DFT results

Crystal  Symmetry  System  Functional  Result
beta-AgAlO₂  -  +1% (001) biaxial strain  r2SCAN  maximum distance from O to its first-shell neighbors 1.767 angstrom; εzz (z normal to the (001) plane) -1.177 %
orthorhombic Li₂O  No. 62  uniaxial strain ε = -0.75% along [001]  HSE06  maximum distance from O to its first-shell neighbors 2.074 angstrom; mean strain normal to the load axis 0.137 %
orthorhombic GaVO₄  No. 63  uniaxial strain ε = +0.75% along [100]  HSE06  maximum distance from O to its first-shell neighbors 2.010 angstrom; mean strain normal to the load axis -0.284 %
orthorhombic C₅BCl₂MnO₅  No. 43  P = 2 GPa  HSE06+D3  maximum distance from O to its first-shell neighbors 1.142 angstrom; ΔV/V0 -13.57 %